Computed values

At the PBEsol ΔSCF on r2SCAN+rVV10 geometries level, a surface Ti atom (bonded to 5 O, and to Cl of the adsorbate; 1.3 Å below the adsorbate-free surface's top heavy atom; one of 3 alike) beside the adsorbed product of the step TiCl4 → TiCl3* + Cl* on bare r-TiO2(110) (rutile phase) (at a coverage of 0.87/nm²) (remark: its lab check passed, but had no case like this; its calibration, in a metal, may not carry over; the product may have lower forms; less sure, as electrons probably drifted into a level that the hole pulls down; less sure for a transition metal in a compound) shows a Ti 2p3/2 BE (vs. E_vac of the adsorbate-free surface, one-point calibration to experiment) of 463.40 eV.